With r2SCAN, we obtain for Y$_{5}$Pd$_{2}$Bi (I4/mcm) an incompressibility of 66 GPa.
Calculations on CsRbCdSiSe$_{4}$ (I222) with r2SCAN+rVV10 yield a net magnetic moment μ of 0.0 μ_B/atom.
Calculations on CsCu2VTe4 (C2) with HSE06 yield a theoretical minimum direct energy gap of 1.40 eV.
Calculations on Gd$_{2}$Mn$_{2}$Ni$_{5}$Cu$_{3}$ (P2/m) with r2SCAN yield a shear modulus μ of 64 GPa and a tensile modulus of 164 GPa.
Calculations on V2SnC MAX phase (P63/mmc) with r2SCAN (remark: the magnetic order is undecided) yield a largest site-resolved magnetic moment of 0.31 μB, a J$_{s}$ of 0.00 T, an absolute spin polarisation at the Fermi level of 0.00 % and an energy gain of the FM state over the most stable alternative spin configuration of -1 meV per magnetic atom.
Calculations on alpha-quartz GeO$_{2}$ with harmonic phonons in HSE06 (as a correction to r2SCAN's) yield a HSE06-calculated single-axis √⟨u²⟩ of Ge at T = 298 K of 0.09 Å and a HSE06 Ge-projected mean phonon frequency of 305 cm^-1.
With r2SCAN, from the Fermi surface, we obtain for CoGaSn (F-43m) a ⟨ħω_p⟩ of 6.42 eV.
Calculations on CuAgP$_{4}$ (P2$_{1}$) (temperature: 600, bands: hse06, carriers: holes, doping: 19) with r2SCAN's bands fitted to HSE06's (with spin-orbit coupling) yield an input bandgap (HSE06+SOC) of 1.46 eV.
With HSE06 with spin-orbit coupling, we obtain for Cs$_{2}$Pb$_{2}$O$_{3}$ (I2$_{1}$3) a theoretical energy band gap of 1.9 eV.
Calculations on the (331) surface plane of ZrNb$_{3}$ (Fm-3m) with r2SCAN yield a WF of 3.9 eV.
With r2SCAN, we obtain for PrMo$_{2}$Si$_{2}$C (P4/mmm) an E$_{form}$ of -0.5 eV/atom.
Calculations on TaNbN2 (Pm) with r2SCAN, from the Fermi surface yield a ⟨ħω_p⟩ of 3.17 eV.